| Formula | System | Theory | Remark | Log10 of the uptake rate on Ru(0001) over that on H-terminated SiC (150 °C) | Log10 of the uptake rate on Ru(0001) over that on H-terminated SiC (250 °C) | Log10 of the uptake rate on Ru(0001) over that on H-terminated SiC (350 °C) |
|---|---|---|---|---|---|---|
| bare Ru(0001) versus 4H-SiC(0001), with one H on each top Si atom | initial uptake of bis(ethylcyclopentadienyl)ruthenium with no inhibitor, partial pressure of the precursor: 10 Pa | transition-state theory on rev-vdW-DF2//r2SCAN+rVV10 (no better than guessing on published processes) | this method missed its lab check on sticking probabilities; first steps on ideal surfaces, not a film's selectivity; this approach missed its lab check on selectivity; uptake on H-terminated SiC is rough; uptake on Ru(0001) may be too high | 37.3 | 31.0 | 26.7 |